Computed values

Bi2O3 [P-421c]; r2SCAN+rVV10; net magnetization 0.0 μB/atom